First-principles data

Formula & Space group & Case & Theory & Remark & Result \\
\hline
titanium tungsten silicide TiWSi & I4mm, tetragonal & - & DFT (r2SCAN) & - & phonon contribution to the basal-plane electrical resistivity at 300 K 36.82 micro-ohm cm; 300 K lattice-scattering resistivity along c 25.65 micro-ohm cm; λ$_{e}$-ph 0.359; electron MFP at 300 K 5.641 nm \\
titanium molybdenum carbide TiMoC & P31m, trigonal & - & DFT (r2SCAN) & - & phonon contribution to the basal-plane electrical resistivity at 300 K 82.11 micro-ohm cm; 300 K lattice-scattering resistivity along c 139.3 micro-ohm cm; λ$_{e}$-ph 0.566; electron MFP at 300 K 2.759 nm \\
TiTaInC & P63mc & on the lattice of TiVInC & DFT (r2SCAN) & - & phonon contribution to the basal-plane electrical resistivity at 300 K 18.48 micro-ohm cm; 300 K lattice-scattering resistivity along c 18.38 micro-ohm cm; λ$_{e}$-ph 0.259; electron MFP at 300 K 14.01 nm \\
palladium nickel germanide PdNiGe & P4/nmm, tetragonal & under uniaxial strain of -0.5% in the [001] direction & DFT (PBEsol) & - & phonon contribution to the basal-plane electrical resistivity at 300 K 11.32 micro-ohm cm; 300 K lattice-scattering resistivity along c 12.34 micro-ohm cm; λ$_{e}$-ph 0.117; electron MFP at 300 K 25.21 nm \\
LiAgCu intermetallic & P3m1, trigonal & in the unit cell of PdAgCu & DFT (r2SCAN) & - & phonon contribution to the basal-plane electrical resistivity at 300 K 6.734 micro-ohm cm; 300 K lattice-scattering resistivity along c 17.40 micro-ohm cm; λ$_{e}$-ph 0.437; electron MFP at 300 K 10.91 nm \\
HfNi$_{6}$Ga intermetallic & P4/mmm, tetragonal & - & DFT (r2SCAN) & - & phonon contribution to the basal-plane electrical resistivity at 300 K 18.90 micro-ohm cm; 300 K lattice-scattering resistivity along c 17.31 micro-ohm cm; λ$_{e}$-ph 0.117; electron MFP at 300 K 13.04 nm \\
Nb$_{3}$ZrC$_{2}$N$_{2}$ & P3m1, trigonal & in the unit cell of TaNb$_{3}$C$_{2}$N$_{2}$ & DFT (PBEsol) & - & phonon contribution to the basal-plane electrical resistivity at 300 K 34.23 micro-ohm cm; 300 K lattice-scattering resistivity along c 359.6 micro-ohm cm; λ$_{e}$-ph 0.632; electron MFP at 300 K 2.720 nm \\
IrPd intermetallic & P4/mmm, tetragonal & - & DFT (r2SCAN) & - & phonon contribution to the basal-plane electrical resistivity at 300 K 8.920 micro-ohm cm; 300 K lattice-scattering resistivity along c 8.677 micro-ohm cm; λ$_{e}$-ph 0.453; electron MFP at 300 K 6.337 nm \\
strontium aluminum silicide SrAlSi & P4/nmm, tetragonal & - & DFT (PBEsol) & - & phonon contribution to the basal-plane electrical resistivity at 300 K 24.32 micro-ohm cm; 300 K lattice-scattering resistivity along c 59.83 micro-ohm cm; λ$_{e}$-ph 0.496; electron MFP at 300 K 4.947 nm \\
AgPd intermetallic & P4/nmm, tetragonal & periodic 4/4 multilayer & DFT (PBEsol) & - & phonon contribution to the basal-plane electrical resistivity at 300 K 9.505 micro-ohm cm; 300 K lattice-scattering resistivity along c 14.92 micro-ohm cm; λ$_{e}$-ph 0.367; electron MFP at 300 K 14.77 nm \\
titanium niobium carbide Ti$_{2}$Nb$_{2}$C$_{3}$ & I4/mmm, tetragonal & in the unit cell of Ti$_{2}$W$_{2}$C$_{3}$ & DFT (r2SCAN) & - & phonon contribution to the basal-plane electrical resistivity at 300 K 24.12 micro-ohm cm; 300 K lattice-scattering resistivity along c 38.59 micro-ohm cm; λ$_{e}$-ph 0.515; electron MFP at 300 K 4.250 nm \\
CaAgGa$_{3}$ intermetallic & I$\bar{4}$m2, tetragonal & in the unit cell of CaMgGa$_{3}$ & DFT (r2SCAN) & - & phonon contribution to the basal-plane electrical resistivity at 300 K 16.18 micro-ohm cm; 300 K lattice-scattering resistivity along c 18.62 micro-ohm cm; λ$_{e}$-ph 0.433; electron MFP at 300 K 9.171 nm \\
Ru2Ni & P-3m1 & +2.4% biaxial strain in the (0001) plane, other dimensions held & DFT (PBEsol) & - & phonon contribution to the basal-plane electrical resistivity at 300 K 17.14 micro-ohm cm; 300 K lattice-scattering resistivity along c 27.88 micro-ohm cm; λ$_{e}$-ph 0.811; electron MFP at 300 K 2.750 nm \\
yttrium nickel phosphide YNiP$_{2}$ & I$\bar{4}$m2, tetragonal & - & DFT (r2SCAN) & - & phonon contribution to the basal-plane electrical resistivity at 300 K 21.72 micro-ohm cm; 300 K lattice-scattering resistivity along c 19.52 micro-ohm cm; λ$_{e}$-ph 0.413; electron MFP at 300 K 8.184 nm \\
Nb$_{3}$MoC$_{2}$N$_{2}$ & P3m1, trigonal & - & DFT (r2SCAN) & - & phonon contribution to the basal-plane electrical resistivity at 300 K 19.52 micro-ohm cm; 300 K lattice-scattering resistivity along c 259.7 micro-ohm cm; λ$_{e}$-ph 0.265; electron MFP at 300 K 7.741 nm \\
hafnium tantalum nitride Hf$_{2}$TaN$_{2}$ & R$\bar{3}$m, rhombohedral & - & DFT (r2SCAN) & - & phonon contribution to the basal-plane electrical resistivity at 300 K 70.50 micro-ohm cm; 300 K lattice-scattering resistivity along c 24.66 micro-ohm cm; λ$_{e}$-ph 1.013; electron MFP at 300 K 3.063 nm \\
Nb2Ga & I4/mmm & - & DFT (r2SCAN) & - & phonon contribution to the basal-plane electrical resistivity at 300 K 66.84 micro-ohm cm; 300 K lattice-scattering resistivity along c 39.30 micro-ohm cm; λ$_{e}$-ph 0.636; electron MFP at 300 K 2.211 nm \\
Lu$_{3}$GeS$_{2}$ & P$\bar{3}$m1, trigonal & - & DFT (r2SCAN) & - & phonon contribution to the basal-plane electrical resistivity at 300 K 30.47 micro-ohm cm; 300 K lattice-scattering resistivity along c 34.73 micro-ohm cm; λ$_{e}$-ph 0.384; electron MFP at 300 K 6.961 nm \\
TaRhNi2 & I-4m2 & - & DFT (r2SCAN) & - & phonon contribution to the basal-plane electrical resistivity at 300 K 17.37 micro-ohm cm; 300 K lattice-scattering resistivity along c 17.65 micro-ohm cm; electron MFP at 300 K 7.181 nm \\
VTa$_{3}$ intermetallic & P4/mmm, tetragonal & in the unit cell of VW$_{3}$ & DFT (r2SCAN) & - & phonon contribution to the basal-plane electrical resistivity at 300 K 13.92 micro-ohm cm; 300 K lattice-scattering resistivity along c 13.62 micro-ohm cm; λ$_{e}$-ph 1.033; electron MFP at 300 K 3.111 nm \\
BaSr$_{2}$Cu intermetallic & P4mm, tetragonal & - & DFT (r2SCAN) & - & phonon contribution to the basal-plane electrical resistivity at 300 K 42.50 micro-ohm cm; 300 K lattice-scattering resistivity along c 38.38 micro-ohm cm; λ$_{e}$-ph 0.328; electron MFP at 300 K 7.184 nm \\
ZrTi$_{2}$W intermetallic & P4/mmm, tetragonal & - & DFT (PBEsol) & doubtful & phonon contribution to the basal-plane electrical resistivity at 300 K 57.41 micro-ohm cm; 300 K lattice-scattering resistivity along c 97.94 micro-ohm cm; λ$_{e}$-ph 1.734; electron MFP at 300 K 1.022 nm \\
Sc4HfCu & P4/mmm & on the lattice of Sc4HfAg & DFT (r2SCAN) & - & phonon contribution to the basal-plane electrical resistivity at 300 K 85.92 micro-ohm cm; 300 K lattice-scattering resistivity along c 282.6 micro-ohm cm; λ$_{e}$-ph 0.633; electron MFP at 300 K 1.880 nm \\
TaRu$_{2}$Pt intermetallic & I$\bar{4}$m2, tetragonal & - & DFT (r2SCAN) & - & phonon contribution to the basal-plane electrical resistivity at 300 K 18.47 micro-ohm cm; 300 K lattice-scattering resistivity along c 20.93 micro-ohm cm; λ$_{e}$-ph 0.392; electron MFP at 300 K 7.068 nm \\